compound & space group & method & result \\
\hline
Hg3WO5 & #156 & r2SCAN meta-GGA & formation energy per atom -1.16 eV atom⁻¹ \\
Ti4SeS & #99 & r2SCAN+rVV10 & calculated bandgap 0.00 eV \\